Simulation summary

Formula & Space group & Case & Theory & Result \\
\hline
In$_{3}$Ga$_{3}$B$_{2}$As$_{8}$ & Pm, #6 & - & AM05 & theoretical electronic gap between occupied and empty levels 0.045 eV \\
In$_{4}$GaB$_{2}$As$_{7}$ & Imm2, #44 & neutral In-site vacancy (V$_\text{In}$) (site 1 of 2), 28 atoms/cell & HSE06 & theoretical electronic gap between occupied and empty levels 0.000 eV \\
Si (silicon) & Ia$\bar{3}$, #206 & Ag substitutional (Ag$_\text{Si}$), substitution level 1/64 & SCC-DFTB (tight binding) & theoretical electronic gap between occupied and empty levels 0.000 eV \\
gold copper fluoride (AuCuF$_{6}$) & R$\bar{3}$, #148 & - & LAK & theoretical electronic gap between occupied and empty levels 0.112 eV \\
Pt5S4Se5Te & P3m1 & In substituting for Pt (site 3 of 5), 1 in 15 & HSE06+D3(BJ) & theoretical electronic gap between occupied and empty levels 0.000 eV \\
In$_{5}$Ga$_{2}$As$_{3}$Sb$_{4}$ & Cm, #8 & neutral Ga-site vacancy (V$_\text{Ga}$) (next to 3 As and 1 Sb), 42 atoms/cell & r2SCAN+D3(BJ)-ATM & theoretical electronic gap between occupied and empty levels 0.000 eV \\
Pb6S2SeTe3 & C2 & neutral S vacancy (site 2 of 2), 36-atom cell & HSE06 & theoretical electronic gap between occupied and empty levels 0.181 eV \\
LiIO$_{3}$ (lithium iodate) & P3, #143 & neutral I-site vacancy (V$_\text{I}$), 30 atoms/cell & B3LYP & theoretical electronic gap between occupied and empty levels 0.000 eV; net spin magnetization integrated over the cell 1 μ_B; maximum spin magnetic moment on a single atom 0.093 μ_B \\
Ba$_{2}$NiTe$_{4}$O$_{10}$Cl$_{2}$ & P$\bar{1}$, #2 & neutral Te-site vacancy (V$_\text{Te}$) (3-fold site), 38 atoms/cell & DSH & theoretical electronic gap between occupied and empty levels 1.824 eV; net spin magnetization integrated over the cell 2 μ_B; maximum spin magnetic moment on a single atom 1.518 μ_B \\
lithium thallium aluminum selenide (Li$_{2}$TlAlSe$_{4}$) & I$\bar{4}$, #82 & neutral Se-on-Li antisite defect (Se$_\text{Li}$) (site 1 of 2), 40 atoms/cell & HSE06 & theoretical electronic gap between occupied and empty levels 0.000 eV \\
Ga$_{3}$Al$_{5}$N$_{7}$P & P3m1, #156 & Cd-on-Al substitution (Cd$_\text{Al}$) (site 1 of 5), substitution level 1/15 & r2SCAN+D3(BJ)-ATM & theoretical electronic gap between occupied and empty levels 0.000 eV \\
Ga2AlN3 & P-4m2 & neutral N vacancy (site 1 of 3), 48-atom cell & r2SCAN0 & theoretical electronic gap between occupied and empty levels 0.000 eV; maximum spin magnetic moment on a single atom 0.049 μ_B \\